1. clean Si0.25Ge0.75(001)-2×1, reaction SiH2Cl2(g) → SiHCl2* + H* (dissociative adsorption) at the two atoms of one dimer (bare Si and bare Si), 2.51 nm² cell: r2SCAN+rVV10 (remark: not checked against measurements; one random arrangement of the alloy) ΔE_ads before reaction (negative if bound) -0.40 eV, energy change on going from the separated reactants to the product -2.35 eV
2. otherwise H-covered Si(001)-2×1, with one Sb atom just under the site, reaction B2H6(g) → BH3* + BH3(g) (dissociative adsorption) at the two atoms of one dimer (bare Si and bare Si), 2.36 nm² cell: RPBE//r2SCAN+rVV10 (remark: not checked against measurements) ΔE_ads before reaction (negative if bound) 0.17 eV, reaction energy with both reactants and products at infinite separation 1.13 eV